- amorphous In-Ga mixed oxide with a molar In-to-Ga ratio of 1:2, In atom (bonded to 6 O; 3.95 Å from the defect) at an O vacancy holding two H (charge 0; as two H on metals; the missing O was bonded to 3 Ga; nearest metals Ga at 1.9 Å, Ga at 2.3 Å, Ga at 2.4 Å, Ga at 2.9 Å and Ga at 3.0 Å): DFT (r2SCAN) (remark: such values missed their lab check, which had only other elements; a learned potential made the glass) ¹¹⁵In quadrupolar coupling constant C_Q 156 MHz, η_Q 0.28
- a-InGaZnO (In:Ga:Zn = 2:3:1), In atom (bonded to 5 O; 3.65 Å from the defect) at interstitial H (charge +1; as a hydroxyl; nearest metals Ga at 2.5 Å, In at 2.7 Å, In at 2.9 Å, Zn at 3.1 Å and Ga at 3.1 Å): HSE06 on r²SCAN geometries (remark: such values missed their lab check, which had only other elements; a learned potential made the glass) ¹¹⁵In quadrupolar coupling constant C_Q -247 MHz
- amorphous In-Zn oxide (In:Zn = 2:1), In atom (bonded to 5 O at 2.08 to 2.25 Å), defect-free, quenched sample 7: LAK on r²SCAN geometries (remark: such values missed their lab check, which had only other elements; a learned potential made the glass) ¹¹⁵In quadrupolar coupling constant C_Q 163 MHz
- a-InGaZnO (In:Ga:Zn = 3:2:1), In atom (bonded to 6 O; 3.92 Å from the defect) at interstitial H (charge -1; as H on metal; nearest metals Zn at 1.8 Å, In at 1.8 Å, In at 2.7 Å, Zn at 3.3 Å and Zn at 3.3 Å): HSE06 on r²SCAN geometries (remark: such values missed their lab check, which had only other elements; a learned potential made the glass; usually not the lowest form at this charge) ¹¹⁵In quadrupolar coupling constant C_Q -335 MHz
- a-InGaZnO (In:Ga:Zn = 3:1:1), In atom (bonded to 5 O at 2.01 to 2.27 Å), quenched structure 7, no defects: r²SCAN with semicore states (remark: such values missed their lab check, which had only other elements; a learned potential made the glass) ¹¹⁵In quadrupolar coupling constant C_Q -248 MHz
- amorphous In-Ga oxide (In:Ga = 3:1), In atom (bonded to 5 O at 2.09 to 2.28 Å), defect-free, quenched sample 7: LAK on r²SCAN geometries (remark: such values missed their lab check, which had only other elements; a learned potential made the glass) ¹¹⁵In quadrupolar coupling constant C_Q -203 MHz
- amorphous In-Zn mixed oxide with a molar In-to-Zn ratio of 1:2, In atom (with a share of the trapped electrons; neighbours O at 2.11, 2.15, 2.26 and 2.31 Å; nearest metal In at 2.86 Å; 4.88 Å from the defect) at interstitial H (charge -1; as a hydroxyl; nearest metals Zn at 2.2 Å, Zn at 2.2 Å, Zn at 2.6 Å, In at 2.7 Å and In at 2.9 Å): DFT (r2SCAN) (remark: such values missed their lab check, which had only other elements; a learned potential made the glass; it may ionize in a larger cell; metals trap two of the electrons, and in HSE06 such forms are almost never as stable as charge +1; the sign means little, as η is near 1) ¹¹⁵In quadrupolar coupling constant C_Q 189 MHz, η_Q 0.94
- amorphous In-Ga mixed oxide with a molar In-to-Ga ratio of 2:1, In atom (bonded to 5 O at 2.04 to 2.18 Å), quenched structure 3, no defects: r²SCAN with semicore states (remark: such values missed their lab check, which had only other elements; a learned potential made the glass) ¹¹⁵In quadrupolar coupling constant C_Q 278 MHz